Calculated properties

Crystal & Symmetry & System & Theory & Remark & Result \\
\hline
Si3Ge (P-4m2) with In on 2.08% of the Si sites (7.5×10²⁰ cm⁻³) & - & ordered alloy, periodic array of neutral dopants, site beside 2 Si and 2 Ge, at the undoped r2SCAN lattice, site symmetry mm2, no spin-orbit coupling & TASK on r2SCAN geometries & the same calculation in HSE06 missed its lab check; another form is close in energy, and other methods may prefer it & calculated change in the band gap on doping (between the host-like band edges) -0.118 eV \\
m-hafnium dioxide & - & Sc$_{Hf}$ defect, charge 0, spin 1/2, about C1 symmetry, nucleus: O with 3 Hf at 2.04 to 2.19 Å, 2.7 Å from the atom with the most spin & PBEsol on HSE06 geometries & a lower, rearranged state exists & isotropic ¹⁷O hyperfine coupling a -6.75 MHz; axial ¹⁷O hyperfine coupling b (A∥ = a + 2b) -12.1 MHz; net spin on the atom (in its Voronoi cell) 0.077 electrons \\
CH$_{3}$N(CH$_{2}$)CHCHNCH$_{3}$(a) → CH$_{3}$N(CH)CHCHNCH$_{3}$(a) + H(a) on CoSi(100)-Co/Si & - & - & harmonic transition-state theory on r2SCAN+rVV10//rev-vdW-DF2 & the same calculation in rev-vdW-DF2 missed its lab check on barriers; the slab's lower magnetic state isn't used & log10 of the forward rate constant in s⁻¹ (200 °C) 8.4; log10 of the forward rate constant in s⁻¹ (300 °C) 9.3; log10 of the forward rate constant in s⁻¹ (400 °C) 10.0; log10 of the backward rate constant in s⁻¹ (300 °C, per site at unit coverages) 9.5 \\
clean (100) surface of silicon with p(2×2) ordering of buckled dimers & - & surface Si atom (bonded to 3 Si, and to N of the adsorbate; 0.4 Å below the adsorbate-free surface's top heavy atom) beside intact adsorbed HNEtMe, surface coverage 0.85 nm⁻² & r2SCAN on r2SCAN+rVV10 geometries & - & Bader charge of Si (ground state) 0.25 e; Bader charge of Si (with the core hole, counting its charge) -0.56 e \\
cleavage of the Ge–O bond by H$_{3}$PO$_{4}$ in water for the Ge(OH)$_{3}$-OSi(OH)$_{3}$ cluster model of oxidized SiGe & - & 3 extra explicit H2O, [etchant] = 1 M, associative pathway & ωB97M-V/SMD//B3LYP-D4 & this method missed its lab check & electronic energy of the reactant complex relative to the separated reactants -76.0 kJ/mol; electronic energy of the first transition state relative to the separated reactants (Ge-O forms) -56.2 kJ/mol; electronic energy of the first intermediate relative to the separated reactants (adduct) -62.5 kJ/mol; electronic energy of the second transition state relative to the separated reactants (H transfer) -30.1 kJ/mol; electronic energy of the second intermediate relative to the separated reactants (adduct) -46.5 kJ/mol; electronic energy of the third transition state relative to the separated reactants (Ge-O breaks) -44.2 kJ/mol \\
molybdenum (Mo) & No. 229 & interstitial nitrogen atom at a ⟨100⟩-type edge dislocation, ⟨100⟩(011) slip system, dislocation line along ⟨011⟩, one defect every 8.9 Å along the dislocation & r2SCAN on PBEsol geometries & this method missed its lab check in other metals & binding energy to the dislocation (positive if they attract) 2.64 eV \\
isolated neutral Cl–Cr atom pair & - & lowest electronic state found, unrestricted calculation & scalar-relativistic r2SCAN & - & expectation value of S² (1.8 Å apart) 8.77; expectation value of S² (2 Å apart) 8.77 \\
amorphous In-Ga-Zn oxide (In:Ga:Zn = 4:1:1) & - & O atom (neighbours Zn at 1.98 Å (which has 4 O), In at 2.10 Å (5 O), Zn at 2.12 Å (5 O), In at 2.26 Å (6 O); 3.82 Å from the defect) at interstitial H (charge -1; as H on metal; nearest metals In at 1.8 Å, In at 2.0 Å, In at 2.4 Å, In at 3.2 Å and In at 3.6 Å) & r2SCAN ΔSCF & not checked against measurements; a learned potential made the glass; the structure isn't a minimum in HSE06; usually not the lowest form at this charge; includes a lasting rearrangement of the glass; without the cell's charged background, about 0.2 eV higher per unit of positive charge & core-level O 1s binding-energy shift (relative to its element's mean in the defect-free film) -0.27 eV \\
isolated neutral Zr–Cs atom pair & - & pair energy minus the sum of the isolated-atom energies, lowest state found & scalar-relativistic r2SCAN & not checked against measurements; r2SCAN's free Zr atom has a configuration that isn't the lowest in CCSD(T) & interaction energy (1.8 Å apart) 14.38 eV; interaction energy (2 Å apart) 6.446 eV; interaction energy (2.2 Å apart) 2.665 eV; interaction energy (2.4 Å apart) 0.939 eV; interaction energy (2.6 Å apart) 0.120 eV; interaction energy (2.8 Å apart) -0.288 eV \\
oxidative addition reaction Ru(CO)$_{3}$ + SiH$_{4}$ → RuH(SiH$_{3}$)(CO)$_{3}$ in the gas phase & - & - & ωB97X-D3(BJ) & - & Hirshfeld charge on the Ru in the product 0.18 e \\
reaction W(N(CH3)2)* → W* + N(CH3)2* on Si-terminated tetragonal WSi2(112) & - & - & harmonic transition-state theory on rev-vdW-DF2 & this method missed its lab check on barriers; the saddle has no imaginary mode on a rigid slab; the barrier may be too low, as DFT didn't follow the whole path & log10 of the forward rate constant in s⁻¹ (200 °C) -2.0; log10 of the forward rate constant in s⁻¹ (300 °C) 0.3; log10 of the forward rate constant in s⁻¹ (400 °C) 1.9; log10 of the backward rate constant in s⁻¹ (300 °C, per site at unit coverages) 6.2 \\
H$_{2}$S on bare C-type (bixbyite) In$_{2}$O$_{3}$(111) & - & non-dissociative adsorption, θ = 0.56 nm⁻² & r2SCAN+rVV10 & at best metastable, as a reacted form is lower in r2SCAN+rVV10 & shortest bond from adsorbate S to surface In 2.82 Å; shortest hydrogen bond (S-H···O, from the adsorbate's H to the acceptor) 2.29 Å; largest change in S-H bond length on adsorption 0.013 Å \\
gaseous SrF2 & - & name: strontium difluoride & ωB97M-V//ωB97X-D3(BJ) & - & Sr 5s share of the extra electron's orbital in the relaxed anion 62 %; share of the extra electron's orbital in the relaxed anion that lies outside the free atoms' occupied shells 36 %; root-mean-square radius of the extra electron's orbital in the relaxed anion 3.3 Å \\
P21/c HfO$_{2}$ with 3.12% of the cations replaced by Si and 3.12% by Ti & - & unstressed, disorder represented by a single Hf$_{30}$SiTiO$_{64}$ quasirandom cell & r2SCAN meta-GGA & not checked against measurements & mean optical permittivity 4.56 \\
(100) crystal plane of beta-phase ZrF$_{4}$, as a surface & - & reaction Zr* + PMe3(g) → Zr(PMe3)* at a top Zr atom (originally bonded to 6 F), 1.54 nm² supercell & ωB97M-V//r2SCAN+rVV10 & not checked against measurements & reaction energy of the ligand's uptake -1.60 eV \\
a free-standing (0001) film of 6 cation layers cut from wurtzite (P63mc) AlN & - & 2×2 cell, with 3 × (NH2⁻ added on the positive face and H⁺ added on the negative face) per 33 Å² cell & LDA on r2SCAN+rVV10 geometries & not checked against measurements; sensitive to the arrangement of H & vacuum level at the polarization's positive face minus that at its negative face 1.46 eV \\